DFT results

elementary step SiHCl2* → SiHCl* + Cl* at the Si/Ti-terminated (0001) surface of Ti5Si3 by rev-vdW-DF2 (remark: not checked against measurements; the program warned about an electronic state) → surface reaction energy ΔE, each adsorbate in its own cell -1.31 eV
otherwise bare AlAs(110), reaction C2H5* + H* → C2H6(g) (recombinative desorption) at two bonded surface atoms (Al-C2H5 and As-H), lateral cell area of 1.36 nm² by rev-vdW-DF2//r2SCAN+rVV10 (remark: not checked against measurements) → reaction energy including product desorption -0.06 eV, pre-desorption reaction energy (to adsorbed products) -0.32 eV, desorption energy E_des (gaseous product) 0.26 eV
the reaction CH3CHCH2* → CH3CHCH* + H* on Al-terminated Ni2Al3(10-11) by RPBE//rev-vdW-DF2 (remark: not checked against measurements) → surface reaction energy ΔE, each adsorbate in its own cell 0.58 eV
elementary step CHCHCHCH* → CHCHCCH* + H* at the Hf/N-terminated (100) surface of HfN by rev-vdW-DF2 (remark: not checked against measurements) → surface reaction energy ΔE, each adsorbate in its own cell 0.56 eV
reaction SiH3Br* → SiH3* + Br* on Si-terminated ZrSi2(021) (axes c < a < b) by rev-vdW-DF2 (remark: not checked against measurements) → surface reaction energy ΔE, each adsorbate in its own cell -1.67 eV
oxygen atom transfer from the adsorbed CH(O)CHCHCHCH ring to the Pt(111) surface to leave adsorbed Cp by r2SCAN+rVV10//rev-vdW-DF2 (remark: not checked against measurements) → surface reaction energy ΔE, each adsorbate in its own cell -0.33 eV
surface reaction CH3N(CH2)CH3* → CH3N(CH)CH3* + H* over θ-CuAl2(101) (Al/Cu termination) by rev-vdW-DF2 (remark: not checked against measurements) → surface reaction energy ΔE, each adsorbate in its own cell 0.51 eV
reaction Cu(vtms)* → Cu* + vtms* on Cu(111), vtms: vinyltrimethylsilane, SiC5H12 by optB88-vdW//rev-vdW-DF2 (remark: this method puts whole depositions too far uphill) → surface reaction energy ΔE, each adsorbate in its own cell 0.73 eV
the reaction Ni(Me-amd)2* + O* → Ni(Me-amd)* + CH3NC(CH3)(O)NCH3* on Ni(111), Me-amd: N,N'-dimethylacetamidinate by optB88-vdW//rev-vdW-DF2 (remark: this method puts whole depositions too far uphill) → surface reaction energy ΔE, each adsorbate in its own cell 1.47 eV
the reaction SiH3CH3* → CH3* + SiH3* on Ru/Si-terminated CsCl-type RuSi(110) precovered with 2.1 tmm per nm², 0.97 nm² cell, tmm: trimethylenemethane by r2SCAN+rVV10//rev-vdW-DF2 (remark: not checked against measurements; it may split as it lands) → surface reaction energy ΔE, each adsorbate in its own cell 0.43 eV
(001)-(2×1) surface of Si with a Ge surface layer one atom thick, clean away from the reaction site, reaction PHC(CH3)3* → PC(CH3)3* + H* (decomposition of an adsorbed fragment; the group's H moves to a surface Ge atom that is three or more bonds from its site, and its P atom bonds to a surface Ge atom that is two bonds from its site) at the two atoms of one dimer (Ge-PHC(CH3)3 and Ge-H), lateral cell area of 2.36 nm² by rev-vdW-DF2//r2SCAN+rVV10 (remark: not checked against measurements) → ΔE to the best-site product found 0.05 eV
the reaction H2* → 2 H* on Ir(111) precovered with 2.5 (Cp) per nm², 1.61 nm² cell by RPBE//rev-vdW-DF2 (remark: not checked against measurements) → surface reaction energy ΔE, each adsorbate in its own cell -0.59 eV